Simulation summary

Se2S in C2; r2SCAN and r2SCAN+rVV10; highest polar longitudinal frequency: 331 cm-1
Ba3V2O18P4 in P-1, no. 2, at 300 K; DFT (r2SCAN); frequency below which heat is carried (50%): 63 cm-1; frequency below which heat is carried (90%): 410 cm-1
Ca5Si2N6 in C2/c, no. 15, valence-band holes; HSE06 with spin–orbit coupling; Seebeck coefficient at 900 K (doping 1e+18 per cm³): 701 μV/K; Seebeck coefficient at 900 K (doping 1e+19 per cm³): 503 μV/K; Seebeck coefficient at 900 K (doping 1e+20 per cm³): 307 μV/K; Seebeck coefficient at 900 K (doping 1e+21 per cm³): 128 μV/K
InDy3C in Pm-3m, no. 221, valence-band holes; hybrid DFT (HSE06); Seebeck coefficient at 900 K (doping 1e+18 per cm³): -17 μV/K; Seebeck coefficient at 900 K (doping 1e+19 per cm³): -15 μV/K; Seebeck coefficient at 900 K (doping 1e+20 per cm³): 7 μV/K; Seebeck coefficient at 900 K (doping 1e+21 per cm³): 104 μV/K
dihafnium nitride (Hf2N) in P-3m1, no. 164; PBEsol with spin–orbit coupling; plasma energy: 4.2 eV; root mean square Fermi speed: 0.33 ×10⁶ m/s; states of both spins at Fermi level: 0.91 per eV per atom; electron phonon coupling lambda: 0.62; transport electron phonon coupling: 0.69; phonon energy below which half of the transport coupling lies: 16 meV
β-iron tetraphosphide; DFT (r2SCAN); mean phonon frequency (Fe): 297 cm-1; mean phonon frequency (P): 351 cm-1
WO3 in P63/mcm, electrons; HSE06 with spin–orbit coupling; highest power factor over relaxation time (with a coefficient of at least 100 microvolt per K, 300 K): 4.1 ×10¹⁰ W/(m K² s)
YCaAsSe in R3m, no. 160, at 600 K; r2SCAN+rVV10; frequency below which heat is carried (50%): 82 cm-1; frequency below which heat is carried (90%): 136 cm-1